Formula, Symmetry, System, lab value, Functional, Remark, Result
ordered TiGe1.5Si0.5, Pmma, at 300 K, -, r²SCAN, "metallic, and in good metals electrons carry most of the heat; the lattice part leaves out scattering by electrons, so may be too high", electronic thermal conductivity by Wiedemann Franz at 300 K 31 W/(m K); lattice thermal conductivity 13 W/(m K); isotopically pure lattice thermal conductivity 14 W/(m K); lattice thermal conductivity in 100 nm grains 8.2 W/(m K); lattice thermal diffusivity 5.4 mm²/s; isochoric heat capacity 2.42 MJ/(m³ K); heat capacity weighted anharmonic linewidth percent of frequency 0.67
Mn3B4, Immm, at 300 K, thermal conductivity = 8.58 W/(m K), r²SCAN, "metallic, and in good metals electrons carry most of the heat; the lattice part leaves out scattering by electrons, so may be too high", electronic thermal conductivity by Wiedemann Franz at 300 K (PBEsol) 22 W/(m K); lattice thermal conductivity 60 W/(m K); isotopically pure lattice thermal conductivity 61 W/(m K); lattice thermal conductivity in 100 nm grains 24 W/(m K); lattice thermal diffusivity 17 mm²/s; isochoric heat capacity 3.45 MJ/(m³ K); heat capacity weighted anharmonic linewidth percent of frequency 0.57
D022 TaPd3, I4/mmm, at 300 K, -, r²SCAN, "metallic, and in good metals electrons carry most of the heat; the lattice part leaves out scattering by electrons, so may be too high", electronic thermal conductivity by Wiedemann Franz at 300 K 74 W/(m K); lattice thermal conductivity (a) 11 W/(m K); lattice thermal conductivity (b) 11 W/(m K); lattice thermal conductivity (c) 9.5 W/(m K)
Zr3AlC2 MAX phase, P63/mmc, at 300 K, -, r²SCAN, "metallic, and in good metals electrons carry most of the heat; the lattice part leaves out scattering by electrons, so may be too high", electronic thermal conductivity by Wiedemann Franz at 300 K 23 W/(m K); lattice thermal conductivity (a) 10 W/(m K); lattice thermal conductivity (b) 10 W/(m K); lattice thermal conductivity (c) 5.5 W/(m K)
mitrofanovite Pt3Te4, -, at 300 K, -, r2SCAN+rVV10, "metallic, and in good metals electrons carry most of the heat; the lattice part leaves out scattering by electrons, so may be too high", electronic thermal conductivity by Wiedemann Franz at 300 K (r2SCAN) 39 W/(m K); lattice thermal conductivity (a) 14 W/(m K); lattice thermal conductivity (b) 14 W/(m K); lattice thermal conductivity (c) 1.8 W/(m K)
ordered Hf0.125Ti0.875N, Fm-3m, at 300 K, -, r²SCAN, "metallic, and in good metals electrons carry most of the heat; the lattice part leaves out scattering by electrons, so may be too high", electronic thermal conductivity by Wiedemann Franz at 300 K 34 W/(m K); lattice thermal conductivity 19 W/(m K); isotopically pure lattice thermal conductivity 20 W/(m K); lattice thermal conductivity in 100 nm grains 9.8 W/(m K); lattice thermal diffusivity 6.0 mm²/s; isochoric heat capacity 3.17 MJ/(m³ K); heat capacity weighted anharmonic linewidth percent of frequency 1.4
IrSn2, Fm-3m, at 300 K, -, r²SCAN, "metallic, and in good metals electrons carry most of the heat; the lattice part leaves out scattering by electrons, so may be too high", electronic thermal conductivity by Wiedemann Franz at 300 K 49 W/(m K); lattice thermal conductivity 6.7 W/(m K); isotopically pure lattice thermal conductivity 6.8 W/(m K); lattice thermal conductivity in 100 nm grains 5.0 W/(m K); lattice thermal diffusivity 3.6 mm²/s; isochoric heat capacity 1.87 MJ/(m³ K); heat capacity weighted anharmonic linewidth percent of frequency 1.4
D024 TiPd3, P63/mmc, at 300 K, -, r²SCAN, "metallic, and in good metals electrons carry most of the heat; the lattice part leaves out scattering by electrons, so may be too high", electronic thermal conductivity by Wiedemann Franz at 300 K 20 W/(m K); lattice thermal conductivity (a) 4.3 W/(m K); lattice thermal conductivity (b) 4.3 W/(m K); lattice thermal conductivity (c) 3.7 W/(m K)
Sn3Ge, P-4m2, at 300 K, -, r²SCAN, "metallic, and in good metals electrons carry most of the heat; the lattice part leaves out scattering by electrons, so may be too high", electronic thermal conductivity by Wiedemann Franz at 300 K (PBEsol + spin-orbit coupling) 32 W/(m K); lattice thermal conductivity (a) 19 W/(m K); lattice thermal conductivity (b) 19 W/(m K); lattice thermal conductivity (c) 17 W/(m K)
TiNiSi-type MnCoGe, -, at 300 K, -, r²SCAN, "metallic, and in good metals electrons carry most of the heat; the lattice part leaves out scattering by electrons, so may be too high", electronic thermal conductivity by Wiedemann Franz at 300 K (PBEsol) 22 W/(m K); lattice thermal conductivity (a) 4.6 W/(m K); lattice thermal conductivity (b) 6.0 W/(m K); lattice thermal conductivity (c) 6.6 W/(m K)
ZrSi2-type hafnium digermanide, -, at 300 K, -, r²SCAN, "metallic, and in good metals electrons carry most of the heat; the lattice part leaves out scattering by electrons, so may be too high", electronic thermal conductivity by Wiedemann Franz at 300 K 28 W/(m K); lattice thermal conductivity (a) 15 W/(m K); lattice thermal conductivity (b) 5.2 W/(m K); lattice thermal conductivity (c) 17 W/(m K)
VAu2, Immm, at 300 K, -, r²SCAN, "metallic, and in good metals electrons carry most of the heat; the lattice part leaves out scattering by electrons, so may be too high", electronic thermal conductivity by Wiedemann Franz at 300 K (PBEsol) 18 W/(m K); lattice thermal conductivity (a) 6.1 W/(m K); lattice thermal conductivity (b) 7.3 W/(m K); lattice thermal conductivity (c) 7.4 W/(m K)
ScCoAl5, P4/mmm, at 300 K, -, r²SCAN, "metallic, and in good metals electrons carry most of the heat; the lattice part leaves out scattering by electrons, so may be too high", electronic thermal conductivity by Wiedemann Franz at 300 K 68 W/(m K); lattice thermal conductivity (a) 14 W/(m K); lattice thermal conductivity (b) 14 W/(m K); lattice thermal conductivity (c) 11 W/(m K)
Pd2In, Pnma, at 300 K, -, r²SCAN, "metallic, and in good metals electrons carry most of the heat; the lattice part leaves out scattering by electrons, so may be too high", electronic thermal conductivity by Wiedemann Franz at 300 K 68 W/(m K); lattice thermal conductivity 1.9 W/(m K); isotopically pure lattice thermal conductivity 2.0 W/(m K); lattice thermal conductivity in 100 nm grains 1.7 W/(m K); lattice thermal diffusivity 0.80 mm²/s; isochoric heat capacity 2.43 MJ/(m³ K); heat capacity weighted anharmonic linewidth percent of frequency 3.2
Ba2Nb5O9, P4/mmm, at 300 K, -, r²SCAN, "metallic, and in good metals electrons carry most of the heat; the lattice part leaves out scattering by electrons, so may be too high", electronic thermal conductivity by Wiedemann Franz at 300 K 31 W/(m K); lattice thermal conductivity (a) 11 W/(m K); lattice thermal conductivity (b) 11 W/(m K); lattice thermal conductivity (c) 6.0 W/(m K)
Nb3S4, P63/m, at 300 K, -, r²SCAN, "metallic, and in good metals electrons carry most of the heat; the lattice part leaves out scattering by electrons, so may be too high", electronic thermal conductivity by Wiedemann Franz at 300 K 1.9 W/(m K); lattice thermal conductivity (a) 5.3 W/(m K); lattice thermal conductivity (b) 5.3 W/(m K); lattice thermal conductivity (c) 14 W/(m K)
PtGe2 (platinum digermanide), Pnnm, at 300 K, -, r²SCAN, "metallic, and in good metals electrons carry most of the heat; the lattice part leaves out scattering by electrons, so may be too high", electronic thermal conductivity by Wiedemann Franz at 300 K 27 W/(m K); lattice thermal conductivity 7.0 W/(m K); isotopically pure lattice thermal conductivity 7.0 W/(m K); lattice thermal conductivity in 100 nm grains 3.9 W/(m K); lattice thermal diffusivity 3.1 mm²/s; isochoric heat capacity 2.23 MJ/(m³ K); heat capacity weighted anharmonic linewidth percent of frequency 2.0
Nb4AlC3 MAX phase, -, at 300 K, "thermal conductivity = 21.2 W/(m K) (ceramic, in the basal plane, highly oriented (textured) sample), thermal conductivity = 14.1 W/(m K) (ceramic, along c, highly oriented (textured) sample)", r²SCAN, "metallic, and in good metals electrons carry most of the heat; the lattice part leaves out scattering by electrons, so may be too high", electronic thermal conductivity by Wiedemann Franz at 300 K 17 W/(m K); lattice thermal conductivity (a) 68 W/(m K); lattice thermal conductivity (b) 68 W/(m K); lattice thermal conductivity (c) 19 W/(m K)
beta-molybdenum digermanide, I4/mmm, at 300 K, -, r²SCAN, "metallic, and in good metals electrons carry most of the heat; the lattice part leaves out scattering by electrons, so may be too high", electronic thermal conductivity by Wiedemann Franz at 300 K 27 W/(m K); lattice thermal conductivity (a) 23 W/(m K); lattice thermal conductivity (b) 23 W/(m K); lattice thermal conductivity (c) 18 W/(m K)
WC-type ruthenium monoboride, -, at 300 K, -, r²SCAN, "metallic, and in good metals electrons carry most of the heat; the lattice part leaves out scattering by electrons, so may be too high", electronic thermal conductivity by Wiedemann Franz at 300 K 110 W/(m K); lattice thermal conductivity (a) 68 W/(m K); lattice thermal conductivity (b) 68 W/(m K); lattice thermal conductivity (c) 100 W/(m K)
Ir2Si, Pnma, at 300 K, -, r²SCAN, "metallic, and in good metals electrons carry most of the heat; the lattice part leaves out scattering by electrons, so may be too high", electronic thermal conductivity by Wiedemann Franz at 300 K 16 W/(m K); lattice thermal conductivity (a) 5.9 W/(m K); lattice thermal conductivity (b) 7.7 W/(m K); lattice thermal conductivity (c) 4.0 W/(m K)
NbPd2, Immm, at 300 K, -, r²SCAN, "metallic, and in good metals electrons carry most of the heat; the lattice part leaves out scattering by electrons, so may be too high", electronic thermal conductivity by Wiedemann Franz at 300 K 59 W/(m K); lattice thermal conductivity (a) 15 W/(m K); lattice thermal conductivity (b) 13 W/(m K); lattice thermal conductivity (c) 10 W/(m K)
C54 TiSi2, Fddd, at 300 K, "thermal conductivity = 46.4 W/(m K) (293 K), thermal conductivity = 0.46 W/(cm K), or 46 W/(m K) (orthorhombic)", r²SCAN, "metallic, and in good metals electrons carry most of the heat; the lattice part leaves out scattering by electrons, so may be too high", electronic thermal conductivity by Wiedemann Franz at 300 K 66 W/(m K); lattice thermal conductivity (a) 29 W/(m K); lattice thermal conductivity (b) 25 W/(m K); lattice thermal conductivity (c) 39 W/(m K)
TiRh3, Pm-3m, at 300 K, -, r²SCAN, "metallic, and in good metals electrons carry most of the heat; the lattice part leaves out scattering by electrons, so may be too high", electronic thermal conductivity by Wiedemann Franz at 300 K 61 W/(m K); lattice thermal conductivity 19 W/(m K); isotopically pure lattice thermal conductivity 19 W/(m K); lattice thermal conductivity in 100 nm grains 13 W/(m K); lattice thermal diffusivity 6.7 mm²/s; isochoric heat capacity 2.80 MJ/(m³ K); heat capacity weighted anharmonic linewidth percent of frequency 0.54